DFT results

an adatom of Au on free-standing monolayer WS2 (2H) under 2% biaxial compression was studied in DFT-HSE06 (remark: such sites, shapes and spins missed their lab check), where its Au atom height h relative to the outer atomic plane of the sheet at charge 0 equals 2.40 Å, its Au Bader charge, charge state 0 equals -0.07 e, its total spin moment, charge state -1 equals 0.0 μ_B, its shortest Au–S bond length, charge state -1 equals 2.88 Å, its Au atom height h relative to the outer atomic plane of the sheet at charge -1 equals 2.30 Å and its Au Bader charge, charge state -1 equals -0.36 e.